First-principles data

Calculations on the ordered HgS0.2Se0.8(11-20) surface [No. 160] (6.5 Å film) with r²SCAN yield a conduction band minimum below the vacuum level of 4.54 eV.
With MACE-MPA-0 (machine-learned potential), we obtain for ordered W0.75Mo0.25Te2 [No. 6] (remark: doubtful: it includes the strain energy of another functional's geometry) an E_f of -0.15 eV atom⁻¹.
With PBE, we obtain for Zn substituting for Cd in CdAl2HfO6 [P-3m1] (1 in 4) a computed max. energy gap near E_F of 1.802 eV and a computed highest occupied to lowest unoccupied eigenvalue gap of 1.802 eV.
With rev-vdW-DF2, we obtain for a sheet of PbSe [No. 63] (4 layers) a conduction band minimum below the vacuum level of 3.74 eV. Experiment gives PbSe (Fm-3m) an electron affinity of 4.2 eV.
With r²SCAN, we obtain for Pt6CoIrSi8 [No. 8] a near-Fermi-level density of states (DOS, window half-width ≈ 0.4 eV) of 0.232 states/eV per atom and a ΔH_mix relative to Pt3IrSi4 (Cm) and Pt3CoSi4 (Cm) of 2.722 meV atom⁻¹.
Calculations on InAlGaN3 [No. 9] with r2SCAN+D3(BJ) yield an E_f of -0.83 eV atom⁻¹.
Calculations on Co3NiSi8 [No. 221] with PBEsol yield a near-Fermi-level density of states (DOS, window half-width ≈ 0.4 eV) of 0.279 states/eV per atom.
With LDA, we obtain for a sheet of ZrNBr [No. 166] (1 layer) a hole eff. mass (directional harmonic avg.) of 1.550 m0.
Calculations on a neutral Ca vacancy in SrCaTi2O6 [I-42m] (40-atom cell) with PBE0+D3(BJ)-ATM yield a computed highest occupied to lowest unoccupied eigenvalue gap of 0.000 eV and a maximum local spin moment of 0.123 μB.
With PBEsol, we obtain for MgZn5Al4N8 [C2] a conduction-band effective mass of 0.26 m0.
Calculations on the hexagonal CdS(11-20) surface (4.2 Å film) with PBE0@PBE yield a computed band gap of 3.98 eV. In the lab, bulk CdS (P63mc) shows a band gap of 2.42 eV (bulk).
With PBE+D3(BJ), we obtain for a (001) film of AuO2 (about 7 Å thick) a near-Fermi-level density of states (DOS, window half-width ≈ 0.2 eV) of 1.080 states/eV per atom.